Simulation summary

trigonal CaLaPd$_2$As$_2$ (space group #164), neutral point defect V$_\text{Ca}$, 24-atom cell by optB88-vdW → density of states within about 0.4 eV of the Fermi level 0.529 states/eV per atom